Computed values

formula  space group  case  method  remark  highest optical phonon frequency at Γ [1/cm]
Ta3In intermetallic  Pm-3n, #223  6 GPa  DFT (LDA)  without LO-TO splitting  219